Calculated properties

Ra₆VO₈ in Fm3̄m by r2SCAN -> shear modulus 35 GPa, Young's modulus 90 GPa
KAgTe in Pnma by r2SCAN+rVV10 -> shear modulus 18 GPa, Young's modulus 47 GPa